DFT results

| compound | symmetry | case | method | remark | result |
|---|---|---|---|---|---|
| Bi2S2Se | Immm | - | DFT (LDA) | doubtful | mh* (harmonic average over directions) 0.246 m_e |
| BaSrSnTe3 | C2 | - | DFT (r2SCAN) | - | mh* (harmonic average over directions) 0.694 m_e; E_mix (ref. Ba2SnTe3 and Sr2SnTe3, both C2/c) 10.99 meV/atom |
| PbZrO3 | No. 148 | - | TM | - | mh* (harmonic average over directions) 0.819 m_e |
| Cs2AgCoI5Cl | No. 8 | - | DFT (PBEsol) | doubtful | mh* (harmonic average over directions) 1.923 m_e |
| AuN2Te | No. 2 | - | HSE06+D3(BJ) | doubtful | mh* (harmonic average over directions) 1.842 m_e |
| NiC4N2H8O4 | C2/m | sheet, 2 layers | HSEsol | - | mh* (harmonic average over directions) 0.939 m_e; maximum atom-resolved spin moment 1.724 μ_B |
| Ti2Ru3BiSb | No. 8 | - | DFT (r2SCAN) | - | mh* (harmonic average over directions) 0.591 m_e |
| Ga4AlIn3As6Sb2 | Cm | - | hybrid DFT (HSE06) | - | mh* (harmonic average over directions) 0.118 m_e |
| YScCu2O2TeSe | No. 44 | - | DFT (PBEsol) | doubtful | mh* (harmonic average over directions) 0.471 m_e |
| KNa2VO4 | No. 121 | - | MS0 | doubtful | mh* (harmonic average over directions) 4.229 m_e |
| Ra2PbTeO6 | Fm-3m | - | DFT (r2SCAN) | - | mh* (harmonic average over directions) 0.635 m_e |
| CrAsS4 | C2/m | - | PBEsol+U+SOC | doubtful | mh* (harmonic average over directions) 1.581 m_e |